Calculated properties

Fe11Ge5 (space group Pm-3m), neutral Fe vacancy (next to 8 Fe), 32-atom cell by r²SCAN+rVV10 -> density of states within about 0.4 eV of the Fermi level 0.584 states/eV per atom, spin polarisation near the Fermi level -37.32 %, net spin moment of the cell 49.26 μB, largest spin moment on one atom 2.969 μB
Ti8Al2CN5 (space group P-3m1) by GGA-PBEsol -> density of states within about 0.4 eV of the Fermi level 0.341 states/eV per atom, shear modulus (Hill average) 157.5 GPa, Young's modulus (Hill average) 377.5 GPa, elastic constant C11 424.5 GPa, elastic constant C12 98.68 GPa, elastic constant C13 112.8 GPa